compound & symmetry & system & functional & remark & result \\
\hline
KAuCl₂ (100) & C2/m & 12.2 Å thick film & DFT-LDA & - & electron affinity 3.1 eV \\
MgHg4SeTe4 & Imm2 & (100) surface, 9.1 Å film & GGA-PBEsol & - & theoretical smallest direct gap 0.755 eV \\
SrNi₂Ge (112̄0) & R3̄m & 8.2 Å thick film & MS-B86bl & - & work function 3.2 eV \\
Li4Ba2SrCaP4 & C2/m & - & DFT-LDA & - & theoretical band gap 0.7 eV \\
NaRuBi₂O₆ (001) & P2₁/c & 4.0 Å thick film & HISS & not the ground state; doubtful: this k-mesh is coarse for a metal & electron affinity 3.4 eV \\
ordered Ga₂.₅Al₁.₅N₃As & P3m1 & neutral antisite As on the Ga sublattice (As(Ga)) (site 5 of 5), periodic cell with 48 atoms & r2SCAN+SOC & - & density of states within about 0.4 eV of the Fermi level 0.077 states/eV per atom \\
Na₂HgSe₂ & I4/mmm & - & GGA-PBEsol & - & energy of formation -0.7 eV/atom \\
ZrOTe & P4/nmm & sheet, 2 layers & mTASK & - & hole mass (harmonic mean over directions) 0.313 m_e \\
MgLa2YCo & P4/mmm & neutral Co-on-La antisite, 30-atom cell, from the pure elements & HSE & doubtful: it includes the strain energy of another functional's geometry & defect formation energy 0.8 eV \\
Rh₂ZnGe (110) & Fm3̄m & 6.3 Å thick film & r²SCAN & - & work function 4.8 eV \\
IrPt₃Ni₃ (101̄1) & R3̄ & 11.0 Å thick film & GGA-PBEsol & - & work function 5.4 eV \\
FeSeS (001) & P2₁3 & 5.5 Å thick film & HSE & - & surface energy 0.9 J/m2 \\
Mg₄Au₂In & R3̄m & neutral Mg monovacancy (V(Mg)) (10-fold site), periodic cell with 28 atoms & r²SCAN & - & mean outward shift of the defect site's first shell of neighbours -0.148 Å; largest shift of a host atom 0.529 Å \\
Pd₃Au₂SnAs₂ & Cm & - & HSE & - & density of states within about 0.4 eV of the Fermi level 0.294 states/eV per atom \\
ZrPd₂Zn₂ & - & (100)-oriented film, around 11 Å in thickness, indices relative to the ordered structure's axes & HSE & - & density of states within about 0.2 eV of the Fermi level 0.540 states/eV per atom \\
MoCuAl₄ & P4/mmm & - & HISS & - & theoretical band gap 0.0 eV \\